Calculated properties

Task: estimate the GGA-PBE result for ordered GaP₀.₂₅Sb₀.₇₅ [Pmm2, no. 25] (remark: doubtful: the gap is so narrow that the bands may be crossed or inverted).
Answer: calculated smallest direct gap 0.049 eV